Crystal, Symmetry, Case, Functional, Result
B2 NiMn, Pm-3m, "W substituting for Mn, 12.5% W", LDA, N(E) within ~0.4 eV of EF 1.290 states/eV per atom; spin polarisation of the electronic states near the Fermi level -19.72 %; total magnetic moment per cell 25.02 Bohr magnetons; maximum atom-resolved spin moment 3.066 Bohr magnetons
Ag2Pd9Nb, P4/mmm, "substitutional Cd impurity at the Ag site (Cd_Ag), 1 out of 4", r2SCAN, N(E) within ~0.4 eV of EF 0.755 states/eV per atom